Computed values

compound & space group & system & theory & remark & result \\
\hline
ordered Hf2.5Zr0.5Os2 & P4/mmm, tetragonal & - & r²SCAN & - & shear modulus 104 GPa; Young modulus 262 GPa \\
TlPb4Se5 & I4/mmm & (001) surface & r2SCAN+rVV10 & - & surface energy σ 0.35 J m⁻² \\
GaCo3Nb2 & P63/mmc, hexagonal & - & r2SCAN, from the Fermi surface & - & average plasma frequency 2.83 eV \\
ZrSe2S & P21/m, monoclinic & - & optB86b-vdW & - & mass density 5.19 g/cm^3; energy above the lowest-energy combination of other phases -14 meV/atom \\
(0 0 1)-oriented Ti3CaBa2O9 surface & P4/mmm, tetragonal & - & band alignment (HSE06, as a correction to r2SCAN+rVV10) & from the mean of two faces 3.3 eV apart; about 1.8 eV more on a face of like energy; the crystal distorts in a learned potential & VBO for holes coming from GaAs (HSE06, most stable face) -0.09 eV \\
BiSb3Te6 & R-3m, rhombohedral & Ag interstitial defect & the study of a defect (r2SCAN+rVV10, against HSE06's band edges) & - & defect formation energy at mid-gap under the most favorable growth conditions 0.54 eV; interstitial E_f at EF = Eg/2 (elemental chemical potential) 0.54 eV \\
VBiSrO5 & P-1, triclinic & - & GGA-PBEsol & - & bulk modulus B0 39 GPa \\
Ba2CN2I2 & C2/m, monoclinic & - & HSE & - & formation energy per atom -1.35 eV per atom \\